Computed values

| Formula | Symmetry | Functional | Spectral reflectance R(λ) at 450 nm [%] | Spectral reflectance R(λ) at 550 nm [%] | Spectral reflectance R(λ) at 633 nm [%] | Spectral reflectance R(λ) at 650 nm [%] |
|---|---|---|---|---|---|---|
| Y-Cu-Al compound Y2CuAl3 | P63/mmc | r2SCAN | 53 | 54 | 54 | 55 |